HSE06 with spin-orbit coupling where it matters, at 300 K run on ZnHg2MgS4 (Pmn21, #31), carriers: electrons finished: density-of-states mass of the electrons in HSE06 = 0.18 mₑ
HSE06 with spin-orbit coupling where it matters, at 300 K run on Ga16CdHg7O32 (P-43m, #215), carriers: electrons finished: density-of-states mass of the electrons in HSE06 = 0.22 mₑ
HSE06 with spin-orbit coupling where it matters, at 300 K run on ordered In0.8Ga0.2N (Cmc21, #36) finished: density-of-states mass of the electrons in HSE06 = 0.10 mₑ
HSE06 with spin-orbit coupling where it matters, at 300 K run on ordered Mg0.5Hg0.5Te (I-42d, #122) finished: density-of-states mass of the electrons in HSE06 = 0.12 mₑ